Calculated properties

Crystal & Space group & System & Functional & Remark & Substitutional energy [eV] \\
\hline
CaGa2As2 & P63/mmc & In substituting for Ga, 1 in 28 & HSE06 & - & 0.20 \\
Si4C & Imm2 & Ga substituting for Si (site 2 of 5), 1 in 40 & HSE06 & - & 0.75 \\
SnGe5S3Te3 & P1 & Ga substituting for Ge (site 3 of 5), 1 in 10 & AM05 & doubtful: it includes the strain energy of another functional's geometry & -0.11 \\
MgHg$_2$Zn$_3$Te$_6$ & P3m1 & Cd replacing Hg (Cd$_{Hg}$) (site 2 of 2), 1/8 substitution & PBEsol+D3 & doubtful: it includes the strain energy of another functional's geometry & -0.37 \\
Sn4Ge3Si5 & Pm & Bi substituting for Sn (next to 2 Si and 2 Sn), 1 in 8 & HSE06 & doubtful & 0.87 \\
YPdSn & P31m & Ni replacing Pd (Ni$_{Pd}$) (next to 6 Sn and 3 Y), 1/9 substitution & rev-vdW-DF2 & doubtful: it includes the strain energy of another functional's geometry & 0.57 \\
VPt8 & I4/mmm & Ge substituting for Pt (next to 10 Pt and 2 V), 1 in 24 & PBEsol & - & -0.40 \\
Ta$_2$MoN$_3$ & P-6m2 & As replacing N (As$_{N}$) (next to 6 Ta), 1/12 substitution & r2SCAN & - & 5.29 \\
M-type LuTaO4 & C2/c & Bi substituting for Lu, 1 in 4 & MACE-MPA-0 (machine-learned potential) & - & 6.68 \\
ordered Mg$_{0.5}$Cd$_{0.25}$Zn$_{0.25}$Se & I-42m & I replacing Se (I$_{Se}$), 1/16 substitution & LDA & doubtful: it includes the strain energy of another functional's geometry & 1.28 \\
NbPd2Al3 & P4/mmm & Mn substituting for Nb, 1 in 4 & r2SCAN & - & 0.40 \\
Pd$_3$CuSe$_6$ & R3 & Fe replacing Pd (Fe$_{Pd}$) (site 1 of 3), 1/12 substitution & HSE06 & doubtful & 1.05 \\